Simulation summary

Calculations on Cl atom loss from gaseous CFClBrI to form CFBrI with ωB97M-V//ωB97X-D3(BJ) (remark: not checked against measurements) yield a BDE at 0 K of 3.20 eV.

With r2SCAN+rVV10, we obtain for the etch step CH3F(g) → CH3 (on 1 O) + F (on 1 Hf) (CH3F breaking its C-F bond) on bare monoclinic HfO2(-111) (1.31 nm² cell) a Bader charge of the reacting Hf atom at the transition state of 2.76 e, a Bader charge of the reacting O atom at the transition state of -1.21 e, a Bader charge of the reacting C atom at the transition state of 0.17 e and a Bader charge of the reacting F atom at the transition state of -0.68 e.

With r2SCAN-D4//ωB97X-D3(BJ), we obtain for the gas-phase dissociation AsOF2 → AsF2 + O (remark: not checked against measurements) a BDE at 0 K of 3.61 eV.

Calculations on B on Ba's site in rhombohedral BaTiO3 (R3m) with HSE06 hybrid DFT (remark: not converged with the cell's size; this method missed its lab check on levels) yield a luminescence band width at room temperature for capture of a hole by the defect with charge 0 of 0.66 eV.

Calculations on the I2 stacking fault on (0001) in aluminium nitride (P6_3mc, no. 186) (3% tensile strain normal to the plane, including the work done against the constant normal stress) with PBEsol on r2SCAN geometries yield a potential energy offset for electrons across the fault, cation-face side minus anion-face side of -0.395 eV.

With r2SCAN meta-GGA, we obtain for Cl diffusion along the coincidence interface of Cu(111) with N-terminated TiN(111) (matched at 4:3 surface cells, rotated by 30°, TiN strained by -2.4% and -2.4%) (remark: this method missed its lab check; an idealized interface) a segregation energy relative to the most stable site in bulk Cu (negative = favourable) of -0.64 eV.

With ωB97M-V/SMD//B3LYP-D4 with no outer waters, we obtain for the [TaO(OH)5]²⁻ anion in water (geometry: octahedral, multiplicity: 1) a Ta–oxo Wiberg bond index of 1.52, a Ta–OH Wiberg bond index (min) of 0.44 and a largest Ta–hydroxide Wiberg bond order of 0.68.

Calculations on an oxygen interstitial defect in tantalum heminitride (P-31m, no. 162) (another low-energy site, O with 4 Ta and 3 N neighbors, 1.64 Å from the nearest ideal Ta lattice position) with r2SCAN meta-GGA yield an O vibrational energy ħω (lowest of three modes, frozen host lattice) of 72 meV, an O vibrational energy ħω (middle of three modes, frozen host lattice) of 72 meV and a vibrational quantum hν of O in a rigid host (stiffest of three modes) of 100 meV.

With HSE06-D3(BJ)//r2SCAN+rVV10, we obtain for the reaction Ga(py)* + 3 F* → Ga vacancy + GaF3(py)(g) (py = pyridine) at a top Ga atom (originally bonded to 3 F and 2 O) on fluorinated β-phase Ga2O3(010) with 11.6 F per square nanometre (1.37 nm^2 surface supercell) (remark: not checked against measurements; the surface is metastable, as it has a lower form) an E_des(etch product) of 4.65 eV.

With r2SCAN meta-GGA, we obtain for the Σ21 (4-21)[11-2] symmetric tilt grain boundary in CsCl-type NiAl (remark: not checked against measurements) a grain-boundary energy γGB of 1.264 J/m² and a Vxs/A of 0.38 angstrom.

With r2SCAN+rVV10//rev-vdW-DF2, we obtain for Al(CH3)3Cl adsorbed on Al-terminated Al3Ti(110) (remark: the same calculation in rev-vdW-DF2 missed its lab check) a formation energy taking Al(s), CH4(g), HCl(g) and H2(g) as the reference states of -0.05 eV.

With HSE06-D3(BJ)//r2SCAN+rVV10 with a CCSD(T) cluster correction, we obtain for the reaction GeH3(g) + H* → GeH4(g) (abstraction by a radical) at a surface Si atom on H-covered Si(110) (periodic surface cell, 1.25 nm²) (remark: r2SCAN+rVV10 missed its lab check on barriers; no saddle was found) an overall energy barrier including desorption (largest rise from any state to a later one) of 0.21 eV.

With PBEsol on HSE06 geometries, we obtain for an iron interstitial defect in zinc-blende SiGe (an ordered alloy, charge +1, spin 3/2, about C3v symmetry, nucleus: Ge with 4 Si at 2.40 to 2.47 Å and 1 Fe at 2.78 Å, 2.78 Å from the atom with the most spin, mean of 3 alike) (remark: the isotropic part lacks core polarization) an isotropic hyperfine coupling A_iso of the ⁷³Ge nucleus of -2.76 MHz and a ⁷³Ge anisotropic hf coupling A_aniso (A∥ = A_iso + 2A_aniso) of -0.39 MHz.

With DFT-LDA, we obtain for polar orthorhombic (Pca2_1) HfO2, Gd on 6.25% of cation sites, Ce on 3.12% of cation sites, compensating O vacancies on 1.56% of O sites (cell and ions relaxed to zero stress, single Hf29Gd2CeO63 SQS cell) (remark: not checked against measurements) a lattice parameter a of 5.204 angstrom, a b of 5.010 angstrom and a unit-cell parameter c of 5.043 angstrom.

Calculations on the gas-phase dissociation COCl2 → ClCO + Cl with B2GP-PLYP-D3(BJ)//ωB97X-D3(BJ) (remark: not checked against measurements) yield a BDE at 0 K of 3.17 eV.

With r2SCAN+rVV10, we obtain for a MoS2 monolayer on a polar α-In2Se3 monolayer (√7×√7 on 2×2 cells, rotated by 19°, the polar layer strained to fit, the polar layer's dipole away from MoS2, which lies on its sixfold side) (remark: not checked against measurements) a MoS2 VBM with respect to the vacuum level below the polar layer of -4.967 eV, a conduction band offset of MoS2 relative to the polar layer of 1.317 eV and a MoS2 CB edge vs. vacuum below the polar layer of -3.200 eV.

With optB86b-vdW, we obtain for a bilayer of WSSe (S-W-Se from the bottom) on MoSSe (S-Mo-Se from the bottom) in AbA BaB stacking (sites lettered from the bottom, anions in capitals, strained to a common lattice) (remark: not checked against measurements) an energy of the valence band top measured from the vacuum level above of -4.647 eV and a conduction band edge with respect to the vacuum level above the slab of -3.531 eV.

With DFT-LDA, we obtain for a bilayer of α-In2Se3 (fourfold side down) on α-In2Se3 (fourfold side up) sliding from AcBbA BcCaB to AcBbA CaAbC stacking (at -1% biaxial strain, sites lettered from the bottom, anions in capitals) (remark: not checked against measurements; a layer's own planes slip at some shifts, so it may keep its form only by symmetry; the LDA lacks long-range dispersion) an Eb of 9.94 meV/Å^2.

With r2SCAN+rVV10, we obtain for AlMe2Cl adsorbed on bare cubic TaN(100), distorted (coverage 0.65 per nm², intact) (remark: this method missed its lab check; the thin slab distorts; counts from the monomer, though the vapour can be largely dimers; the surface is metastable, as it has a lower form) an adsorbate binding energy Eb (more negative = stronger binding) of -2.80 eV.

With PBEsol on rescaled r2SCAN geometries, we obtain for a free-standing 1.17 nm thick (001) film of tantalum monoarsenide (I4_1md, no. 109) (8 atomic planes, different top and bottom terminations (top: Ta), 300 K, current flow in the better-conducting in-plane ⟨100⟩ direction) (remark: not checked against measurements; a lower magnetic state may have been missed) a width-normalized ballistic conductance of 6.86 G₀/nm, a specific ballistic conductance Gb/A of 0.456 ×10¹⁵ S/m², a per-area ballistic conductance ratio (G/A)/(G/A)_bulk of 11.3, a conductivity relative to bulk at the same constant relaxation time of 6.98 and a G↑/(G↑ + G↓) in the ballistic limit (↑ = majority spin) of 56 %.

Calculations on cyclo[C(CH(CH2)2)CHCC(CH3)(O)CHCH] adsorbed on Ru(10-15) with rev-vdW-DF2 yield a nearest-neighbour C_ads–Ru_surf distance of 2.05 angstrom, a nearest-neighbour O_ads–Ru_surf distance of 2.06 angstrom, a longest carbon-carbon bond length in the adsorbate of 1.54 angstrom and an adsorbate C–O bond length of 1.45 angstrom.

With r2SCAN (VASP), we obtain for Tl on In's site at the coherent twin boundary on (111) in InP (F-43m) (a rotation twin, charge 0, relative to its site in the bulk) (remark: not checked against measurements) a site energy at 1.3 Å from the fault center toward the anion face (hexagonal stacking) of -0.001 eV, a segregation energy in a cubic-stacked layer 2.1 Å from the fault centre towards the cation face of 0.009 eV, a site energy at 4.7 Å from the fault center toward the anion face (cubic stacking) of 0.001 eV and a segregation energy in a cubic-stacked layer 5.6 Å from the fault centre towards the cation face of 0.000 eV.

Calculations on an H atom (neighbours Zn at 1.76 Å (which has 3 O), In at 1.91 Å (4 O); nearest O at 2.64 and 2.75 Å) at an O vacancy holding two H (charge +2; as one H on metal and a hydroxyl; the missing O was bonded to 1 In, 1 Ga and 1 Zn; nearest metals Zn at 1.9 Å, In at 2.1 Å, Ga at 2.7 Å, Zn at 3.4 Å and Zn at 3.4 Å) in underdense amorphous InGaZnO4 of density 5.53 g/cm³ with r2SCAN meta-GGA (remark: such values missed their lab check, which had only other elements; a learned potential made the glass) yield a ²H quadrupole coupling constant C_Q of 0.051 MHz and an electric field gradient asymmetry parameter of 0.30.

With HSE06 hybrid DFT, we obtain for V_O–N complex near the a-Al2O3/a-InGaZnO4 interface (2.5 Å into the a-InGaZnO4 from interface 2) (remark: one site in one model; one charge is only metastable; the glass itself may hold the carrier; includes a wider rearrangement of the stack; this method missed its lab check) a (+1/0) charge transition level above the VBM of amorphous InGaZnO4 of 2.71 eV.

With RPBE//rev-vdW-DF2, we obtain for an adlayer of (CH3)3CN on Si-terminated Mo5Si3(110) (1.01 nm² cell) (remark: not checked against measurements; the surface itself rearranges; at best metastable in rev-vdW-DF2; a forced packing, past saturation) an E_f/adsorbate (mean) at 6.0 per nm², gas references CH4, NH3 and H2 of 6.53 eV.

Calculations on the aqueous species Ag(S2O3)(H2O)⁻ (linear, singlet, ligand bound by 1 S; ligand, in any protonation state: thiosulfate) with ωB97M-V/SMD//B3LYP-D4 with no outer waters yield an IAO charge on Ag of 0.62 e, a q_IAO(S2O3 ligand) of -1.71 e, a sum of IAO atomic charges over the coordinated water molecule of 0.09 e and an intrinsic atomic orbital (IAO) charge of the most positive hydrogen of 0.437 e.

With scalar-relativistic MP2, we obtain for a pair of neutral Li and Ba atoms in vacuum (lowest state found, E(AB) − E(A) − E(B)) (remark: not checked against measurements; less sure, as one determinant describes the pair poorly) an interatomic potential at 0.5 Å of 407.0 eV.

With DD-RSH-CAM, we obtain for a sulfur atom occupying an oxygen lattice site in anatase titanium(IV) oxide (I4_1/amd, no. 141) a nearest-neighbour S–O distance, charge state +6 of 1.52 angstrom, a magnitude of the S displacement from its lattice site for defect charge +6 of 2.04 angstrom, a nearest-neighbour S–Ti distance, charge state 0 of 2.27 angstrom and a magnitude of the S displacement from its lattice site for defect charge 0 of 0.61 angstrom.

Calculations on Pt on Cu's site at the 1/2⟨110⟩ 60° dislocation in copper (Fm-3m, no. 225) (1/2⟨110⟩(111) slip system, dislocation line along ⟨110⟩, one defect every 7.6 Å along the dislocation) with DFT (PBEsol) yield a shortest bond length of Pt at the dislocation core of 2.51 angstrom, a Löwdin charge on Pt at the dislocation core of -0.26 e, a separation between the most favourable binding site and the centre of the dislocation core of 3.5 angstrom and a ΔV/V (Voronoi) of its most favorable site in the clean core of 5.9 %.

With r2SCAN meta-GGA, we obtain for a Zn atom (bonded to 4 O; 3.73 Å from the defect) at an O vacancy holding one H (charge +1; as H on metal; the missing O was bonded to 1 In and 3 Zn; nearest metals Zn at 1.9 Å, Zn at 1.9 Å, Zn at 2.5 Å, In at 2.7 Å and In at 3.3 Å) in amorphous indium-zinc oxide (1:3 In:Zn) (remark: not checked against measurements; a learned potential made the glass; the structure isn't a minimum in HSE06; without the cell's charged background, about 0.2 eV higher per unit of positive charge; with the core hole its sign may differ) an initial-state Zn 1s core-level binding energy shift relative to the Zn average in the defect-free film of -0.22 eV and a Zn 1s binding energy shift in the initial-state approximation, relative to the same atom without the defect of -0.13 eV.

Calculations on V_O–2F complex near the interface of a-Al2O3 on a-InGaZn4O7 (0.2 Å into the a-Al2O3 from interface 1) with HISS (remark: one site in one model; a nearby site is lower; a lower state of another sort isn't counted; a lower structure may be missing; not checked against measurements) yield a passivation reaction energy referenced to F2 molecules, with the Fermi level at mid-gap of amorphous InGaZn4O7 (negative = exothermic) of -5.93 eV and a passivation reaction energy ΔE (reactants 2 HF, product H2, negative if exothermic), EF at amorphous InGaZn4O7 midgap of 0.15 eV.

With r2SCAN meta-GGA, we obtain for Ga migration by the interstitial mechanism in α-quartz SiO2 (P3221) (path: the lowest for long-range travel along one line, charge +3) (remark: not checked against measurements) an Em of 0.20 eV.